Ni3P (I-4); r²SCAN; current spin polarization (I_maj − I_min)/(I_maj + I_min): 0.00 %; lowest intraband plasma frequency over all polarization directions: 2.04 eV; ħω_p (largest principal component): 3.49 eV; ρλ product: 17.4 10⁻¹⁶ Ω m²; ρλ along the best axis: 10.2 10⁻¹⁶ Ω m²; ρλ along the worst axis: 26.9 10⁻¹⁶ Ω m²
Sn4Se4I (I4/m); r²SCAN+rVV10; minimum plasma energy over polarizations: 1.74 eV; second-largest principal plasma energy ħω_p as a fraction of the largest: 0.38; integrated solar absorptance A_sol of an optically flat surface: 55 %; light transmittance τv of a layer of thickness 10 nm under daylight illumination: 19 %; localized surface plasmon resonance quality factor −ε1/ε2 at 633 nm: 0.00; R at 633 nm: 50 %